Calculated properties

dissociation of BH2N(C(CH3)(NCH3))(CH3)* into BHN(C(CH3)(NCH3))(CH3)* and H* on Ru(10-15) | rev-vdW-DF2 (remark: this method missed its lab check; a lower, chelated state may have been missed) | activation barrier from the adsorbed reactant 0.13 eV
the reaction HCHO* → CH2* + O* on Rh(111) precovered with 3.0 PF3 per nm², 1.01 nm² cell | optB88-vdW//rev-vdW-DF2 (remark: the same calculation in rev-vdW-DF2 missed its lab check on clean surfaces' barriers) | activation barrier from the adsorbed reactant 1.06 eV | reverse activation barrier from the separately adsorbed products 1.19 eV | energy of the transition state less that on the clean surface, both relative to the gas -0.07 eV
reaction Ir(EtCp)(cod)* → Ir(cyclo[C(CHCH3)CHCHCHCH])(cod)* + H* on Ir(111) precovered with 3.7 CO per nm², 1.61 nm² cell, cod: 1,5-cyclooctadiene | RPBE//rev-vdW-DF2 (remark: the reactant is unbound in this method, so this means little) | activation barrier from the adsorbed reactant 0.55 eV
Mo(CH2CHCHCH2)3* dissociation to Mo(CH2CHCHCH2)2(CH2CHCHCH)* + H* on O/Mo(110) with 11.4 O atoms/nm², 1.75 nm² cell | rev-vdW-DF2 (remark: this method missed its lab check on clean surfaces' barriers; the layer has a lower arrangement that the search missed; a lower path may have been missed) | activation barrier from the adsorbed reactant 0.67 eV
acac* → CH3C(O)CHC(CH2)O* + H* reaction on aluminum/ruthenium-terminated RuAl(110), acac: acetylacetonate | rev-vdW-DF2 (remark: this method missed its lab check) | activation barrier from the adsorbed reactant 0.48 eV
the reaction CHNH* → CH* + NH* on Al/Cu-terminated θ-CuAl2(101) | RPBE//rev-vdW-DF2 | activation barrier from the adsorbed reactant 1.59 eV